platinum [I4/mmm], rhodium at a substitutional site, on 1 of 32 sublattice sites | r2SCAN+SOC (remark: doubtful: it includes the strain energy of another functional's geometry) | substitution energy: 0.08 eV
Ga4AlP2Sb3 [Cm], nitrogen-on-phosphorus substitution (next to 1 Al and 3 Ga), on 1 of 6 sublattice sites | DFT (PBEsol) (remark: doubtful: it includes the strain energy of another functional's geometry) | substitution energy: 1.31 eV
luzonite (Cu3AsS4), indium-on-copper substitution (site 1 of 2), on 1 of 12 sublattice sites | vdW-DF2 (remark: doubtful: it includes the strain energy of another functional's geometry) | substitution energy: -0.87 eV
YCu4 [Fmmm], scandium-on-yttrium substitution, on 1 of 6 sublattice sites | HSE06 hybrid DFT | substitution energy: 0.23 eV